Calculated properties

Task: estimate the HSE06@PBE result for a neutral O vacancy (2-fold site) in HfSnSi₂O₈ (#119) (36 atoms/cell) (remark: doubtful).
Answer: calculated width of the largest electronic gap close to E_F 1.901 eV

Task: estimate the PET-OMat-S+D3(BJ) (machine-learned potential) result for P substituting for S in In₂Ga₂SSe₃ (#156) (1 out of 4).
Answer: ΔE_sub 1.29 eV

Q: What does SevenNet-0 (machine-learned potential) give for a neutral interstitial O atom in Pb₃S₂Se (#164) (relative to the pure elements, supercell of 36 atoms)?
A: The formation enthalpy is -0.55 eV.

Q: What does PBEsol give for the (11-20) surface of La2Al2I (P63/mmc) (6.5 Å film)?
A: The calculated band gap is 0.00 eV.

Task: estimate the PBEsol result for the (112̄0) surface plane of PbCdTe₂ (#166) (4.4 Å slab).
Answer: E_surf 0.21 J m⁻²

Task: estimate the r2SCAN result for BaSrCaMoO₆ (#216) (remark: doubtful).
Answer: hole eff. mass (directional harmonic avg.) 1.692 m_0

Task: estimate the LDA result for the (110) surface plane of TiTaRuCo (#99) (8.6 Å slab).
Answer: net spin moment 0.08 μB/atom

Q: What does HSE06@PBE give for the (100) surface of Ga2AlAs2Sb (I-4m2) (8.4 Å film)?
A: The CBM depth below vacuum is 3.72 eV.